DFT results

We ran ωB97X-D3(BJ) on the initial complex of WH3Cl2 with AlH3 on the gas-phase ligand-exchange pathway to WH4Cl + AlH2Cl (doublet) and found that its entropy at 298 K and 1 bar relative to the separated reactants is -138.6 J/(mol K), its W-Al distance (additional bond between the two reactants) is 2.67 Å, its W-Al Mayer bond order (additional bond between the two reactants) is 0.55, its H-Al distance (shorter additional bond between the two reactants) is 1.84 Å, its H-Al Mayer bond order (shorter additional bond between the two reactants) is 0.31 and its H-Al distance (longer additional bond between the two reactants) is 2.08 Å. We ran r²SCAN with half a core hole on an O atom (neighbours Ga at 1.87 Å (which has 4 O), Ga at 1.89 Å (4 O), Ga at 1.92 Å (5 O)) in amorphous Ga-Zn oxide (Ga:Zn = 2:1) (defect-free, quenched sample 6, 1 eV broadening, energy scale calibrated to ZnO's measured peak) (remark: not checked against measurements; a learned potential made the glass) and found that its peak cross-section of the O K-edge absorption (1st of 3 peaks) is 1.27 Mb, its peak cross-section of the O K-edge absorption (2nd of 3 peaks) is 0.97 Mb and its peak cross-section of the O K-edge absorption (3rd of 3 peaks) is 0.44 Mb. We ran rev-vdW-DF2 on the surface reaction CH3CH2OH_ads → CH2CH2OH_ads + H_ads on Ru(0001) with 4.9 × 10¹⁴ cm⁻² of preadsorbed C2H5 (1.02 nm² cell) (remark: not checked against measurements; the layer has a lower arrangement that the search missed; the search may have missed a lower arrangement of the layer) and found that its reaction energy (each species adsorbed separately) is 0.17 eV. We ran r²SCAN+rVV10 on RuCp2 adsorbed on bare Re(0001) (coverage 0.95 per nm², intact) (remark: partly dissociated, with a bond stretched by over 18%; at best metastable, as a reacted form is lower in r2SCAN+rVV10) and found that its shortest bond from adsorbate Ru to surface Re is 2.56 Å, its shortest bond from adsorbate C to surface Re is 2.29 Å, its largest change in Ru-C bond length on adsorption is 2.416 Å, its largest change in C-C bond length on adsorption is 0.079 Å and its largest change in C-H bond length on adsorption is 0.016 Å. We ran r²SCAN molecular dynamics on the recoil ejection of In from the surface of bare In0.5Ga0.5As(110) (kick 50° from the outward normal at a random open azimuth to the In atom, which has 3 In-As bonds to the surface and lies 0.71 Å below the highest atom, 1.46 nm² cell at 0 K, one trajectory after a recoil of 9.646 eV) (remark: may be off, as the trajectory didn't conserve energy well) and found that its magnetic moment within the In's atomic spheres (at 164.8 fs) is 0.00 μB, its magnetic moment within the In's atomic spheres (at 193.19 fs) is 0.00 μB, its magnetic moment within the In's atomic spheres (at 228.95 fs) is 0.02 μB and its magnetic moment within the In's atomic spheres (at 269.92 fs) is 0.14 μB. We ran HSE06 on r²SCAN geometries on an O atom (bonded to 1 In and 2 Ga; 2.54 Å from the defect) at an O vacancy (charge 0; the missing O was bonded to 3 Ga; nearest metals Ga at 1.9 Å, Ga at 2.2 Å, Ga at 2.4 Å, Ga at 2.6 Å and Ga at 3.9 Å) in indium gallium oxide (amorphous, 1 In per 5 Ga) (remark: such values missed their lab check; a learned potential made the glass) and found that its quadrupole coupling C_Q of ¹⁷O is 6.05 MHz. When an ordered monolayer of the phosphonic acid C12H27O3P (R-PO(OH)2 → RPO3* + H2, R = dodecyl) on adsorbate-free Al(111) surface (4.15 molecules per nm², 2 per cell) is calculated with BEEF-vdW on rev-vdW-DF2 geometries (remark: not checked against measurements; a thicker slab binds a little more weakly), the reaction energy per molecule (from the uncoated surface and the gas, negative if favourable) is -3.77 eV. When a β-Ga2O3 film (C2/m phase, (010) orientation, free-standing, 10 cation layers) (indexed on a 12.2 × 3.0 × 5.8 Å cell, at -2% biaxial strain, bare) is calculated with r²SCAN+rVV10 (remark: not checked against measurements), the effective coordination number in cation layer 1 (counted from the surface, mean of both faces) is 4.3. When the Li_Sc defect in ScAl7N8 (Cm) (an ordered alloy) is calculated with HSE06, the distance from the Li atom to its nearest neighbour, N (charge +3) is 1.82 Å, the displacement of the Li atom from the lattice site (charge +3) is 0.64 Å, the distance from the Li atom to its nearest neighbour, N (charge +1) is 1.89 Å, the displacement of the Li atom from the lattice site (charge +1) is 0.03 Å, the distance from the Li atom to its nearest neighbour, N (charge 0) is 1.90 Å and the displacement of the Li atom from the lattice site (charge 0) is 0.10 Å. When the gas-phase abstraction Rh(CH3NC(CH3)NCH3)(CO)2 + F → Rh(CH3NC(CH3)NCH2)(CO)2 + HF (Me-amd: N,N'-dimethylacetamidinate) is calculated with transition-state theory with Eckart tunneling on r²SCAN-D4//ωB97X-D3(BJ) (remark: not checked against measurements; in ωB97M-V at 300 °C it's limited by collisions, so only an upper bound; a lower saddle may exist; overstated, as the saddle lies below the reactants), the log10 of the rate constant in cm³ molecule⁻¹ s⁻¹ (100 °C, high-pressure limit) is -9.3, the log10 of the rate constant in cm³ molecule⁻¹ s⁻¹ (200 °C, high-pressure limit) is -9.2, the log10 of the rate constant in cm³ molecule⁻¹ s⁻¹ (300 °C, high-pressure limit) is -9.2 and the log10 of the rate constant in cm³ molecule⁻¹ s⁻¹ (400 °C, high-pressure limit) is -9.2. When the gas-phase formation of WO2(CH3)2 and Al(CH3)2Cl from WO2(CH3)Cl and Al(CH3)3 via ligand exchange is calculated with transition-state theory with Eckart tunneling on ωB97M-V//ωB97X-D3(BJ) (remark: not checked against measurements; overstated, as the saddle lies below the reactants; the pair may be trapped as a complex), the log10 of the rate constant in cm³ molecule⁻¹ s⁻¹ (100 °C, high-pressure limit) is -9.6, the log10 of the rate constant in cm³ molecule⁻¹ s⁻¹ (200 °C, high-pressure limit) is -10.4, the log10 of the rate constant in cm³ molecule⁻¹ s⁻¹ (300 °C, high-pressure limit) is -11.3 and the log10 of the rate constant in cm³ molecule⁻¹ s⁻¹ (400 °C, high-pressure limit) is -11.9. When an ordered monolayer of the carboxylic acid C13H26O2 (R-COOH → RCOO* + H*, R = dodecyl, H* on a surface anion) on bare rutile GeO2(110) (3.74 molecules per nm², 2 per cell) is calculated with r²SCAN+rVV10 on rev-vdW-DF2 geometries (remark: not checked against measurements; sensitive to the slab's thickness), the reaction energy per molecule (from the uncoated surface and the gas, negative if favourable) is -3.17 eV. We ran r2SCAN on an O atom (bonded to 2 In and 2 Zn; 3.48 Å from the defect) at interstitial H (charge +1; as a hydroxyl; nearest metals Zn at 2.5 Å, In at 2.6 Å, In at 2.7 Å, In at 3.1 Å and Zn at 3.1 Å) in indium zinc oxide (amorphous, 2 In per 1 Zn) (remark: not checked against measurements; a learned potential made the glass; includes a lasting rearrangement of the glass; without the cell's charged background, about 0.2 eV higher per unit of positive charge; with the core hole its sign may differ) and found that its initial-state O 1s binding-energy shift (relative to its element's mean in the defect-free film) is -0.14 eV and its initial-state O 1s binding-energy shift (relative to the same atom without the defect) is -0.21 eV. When an O atom (in C11H10Co2O5; bonded to C; O-C 1.16 Å; one of 4 alike) of the adsorbed product of the step CCTBA → CO* + C11H10Co2O5* (CCTBA dissociates at its Co-C bond) on bare Cu(111) slab (coverage 1.14 per nm²) is calculated with r²SCAN on r²SCAN+rVV10 geometries (remark: the product may have lower forms), the Bader charge of O (ground state) is -1.17 e, the Bader charge of O (with the core hole, counting its charge) is -0.75 e, the adsorbate's gain of Bader electrons with the core hole (which overstates the charge transfer) is 0.84 and the range of the initial-state O 1s shifts over the like atoms (highest less lowest) is 0.32 eV. When N_O–Si_Hf in hafnium orthosilicate (I4_1/amd) (charge +1) is calculated with r2SCAN (remark: such values missed their lab check, which had only other elements), the initial-state Hf 4f binding-energy shift from the perfect crystal (one atom 3.0 Å from the defect's centre) is 0.21 eV and the initial-state Hf 4f binding-energy shift from the perfect crystal (one atom 5.6 Å from the defect's centre) is 0.66 eV. When the band of the bend of OH bonded to two Zn (one mode per cell) at the reacting site before the step O-H* + SiH3(NiPr2) → O-SiH3* + HNiPr2 on a-InGaZnO4 surface at a coverage of 6.9 OH/nm² (1.2 nm² cell) is calculated with r²SCAN+rVV10 (remark: such values missed their lab check in r2SCAN+rVV10; one small patch, and a learned potential made the glass), the harmonic wavenumber is 769 cm-1 and the harmonic wavenumber with D in place of H is 579 cm-1.